With HSE12s, we obtain for the (100) surface of Co3PtNi2 in C2/m (11.4 Å film) an electron work function of 3.89 eV.
With r2SCAN, we obtain for the (010) orthorhombic NiIrGe2 surface in #26 (slab thickness = 11.9 Å) an electron work function of 4.79 eV.
With vdW-DF-cx, we obtain for a (110) film of Y3Pt2Ni (about 12 Å thick ({110} on the underlying cubic axes), with Au for the outermost Pt) (remark: doubtful) an electron work function of 2.75 eV.
Calculations on the (100) tetragonal Sc2Y2CSb2 surface in #139 (slab thickness = 11.1 Å) with PBEsol yield an electron work function of 3.35 eV.
With BLYP, we obtain for the (10-10) hexagonal Ti6BP2 surface in #189 (slab thickness = 5.6 Å) an electron work function of 2.99 eV.
Calculations on the (100) monoclinic Zn7Cu2La3 surface in #12 (slab thickness = 8.8 Å) with PBEsol yield an electron work function of 3.24 eV.
With PBEsol, we obtain for the (100) monoclinic Nb4Ti surface in #12 (slab thickness = 13.4 Å) an electron work function of 3.79 eV.
Calculations on a thin film exposing the (11-20) face of ZnAgPdBa (roughly 9 angstroms thick) with PBEsol yield an electron work function of 3.29 eV.
With PBEsol, we obtain for the (001) tetragonal titanium monoaluminide surface in #141 (slab thickness = 13.1 Å) an electron work function of 4.20 eV.
Calculations on the (010) monoclinic Ba2N2F surface in #15 (slab thickness = 4.1 Å) with r2SCAN yield an electron work function of 1.18 eV.
With HSE06, we obtain for the (001) tetragonal NbTi2 surface in #139 (slab thickness = 4.4 Å) an electron work function of 3.20 eV.
With HSE06, we obtain for a thin film exposing the (100) face of Pb2Pd (thickness ≈ 14 Å, In substituted for the outermost Pb) an electron work function of 3.99 eV.
With HSE06, we obtain for the (10-10) hexagonal MoHfSi surface in #189 (slab thickness = 18.2 Å) an electron work function of 4.12 eV.
With r2SCAN+SOC, we obtain for the (010) monoclinic SnRhY2 surface in #11 (slab thickness = 7.7 Å) an electron work function of 3.36 eV.
With r2SCAN, we obtain for the (010) orthorhombic Zn2AuLaSi surface in #44 (slab thickness = 12.7 Å) an electron work function of 3.73 eV.
Calculations on the (010) surface of Hf2NiGe2 in C2/m (7.8 Å film) with BLYP yield an electron work function of 3.99 eV.
With LDA, we obtain for a thin film exposing the (010) face of Mo5V6Ti (film thickness ~13 Å, {110}-oriented with respect to the parent cubic axes) an electron work function of 4.59 eV.
With HISS, we obtain for the (010) monoclinic RuSc2GeSi surface in #12 (slab thickness = 4.0 Å) an electron work function of 3.98 eV.
Calculations on the (11-20) surface of WCo in R-3m (5.4 Å film) with PBEsol+SOC (remark: doubtful) yield an electron work function of 4.33 eV.
With PBEsol, we obtain for the (100) orthorhombic CoMoNbTi surface in #44 (slab thickness = 11.1 Å) an electron work function of 4.11 eV.
Calculations on the (0001) hexagonal GaZn2Rh surface in #194 (slab thickness = 7.9 Å) with PBEsol yield an electron work function of 4.32 eV.
With HISS, we obtain for a (010) film of Y2PtGa2 (about 8 Å thick (on the ordered crystal's own axes), with Ge for the outermost Ga) an electron work function of 3.78 eV.
Calculations on the (010) orthorhombic cobalt phosphosulphide surface in #31 (slab thickness = 8.7 Å) with PBEsol yield an electron work function of 5.13 eV.
Calculations on the (110) tetragonal ZnCuIr2 surface in #99 (slab thickness = 3.8 Å) with PBEsol yield an electron work function of 5.04 eV.
Calculations on the (100) tetragonal IrYSi3 surface in #107 (slab thickness = 6.2 Å) with HSE12s yield an electron work function of 4.25 eV.
With PBEsol, we obtain for the (100) orthorhombic Mo3TaCN surface in #44 (slab thickness = 4.3 Å) an electron work function of 4.11 eV.
With r2SCAN+D3(BJ), we obtain for an atomically thin sheet of monoclinic PtSe4 in #14 (1L) an electron work function of 5.04 eV.
Calculations on the (100) tetragonal In2PtSc surface in #139 (slab thickness = 11.2 Å) with PBEsol yield an electron work function of 4.06 eV.
With LDA, we obtain for an atomically thin sheet of Ta2PtS4Se2 an electron work function of 5.48 eV.
With r2SCAN+SOC, we obtain for the (010) monoclinic SnCuPd4 surface in #12 (slab thickness = 8.6 Å) an electron work function of 4.39 eV.
Calculations on the (010) monoclinic Mo8Ti surface in #12 (slab thickness = 8.8 Å) with PBEsol yield an electron work function of 4.61 eV.
With r2SCAN, we obtain for the (100) tetragonal Pd2ThGe2 surface in #139 (slab thickness = 8.5 Å) an electron work function of 4.20 eV.